Task: estimate the r2SCAN result for MoW₂Se₉ (molybdenum tungsten selenide) (Cmmm).
Answer: mass per unit volume 5.041 g/cm³, average nearest-neighbor distance 2.459 Å, cell parameter a 9.542 Å, cell length b 16.52 Å, cell parameter along the c axis 4.906 Å and mean distance d_avg of the 2 nearest atoms from the Se site 2.467 Å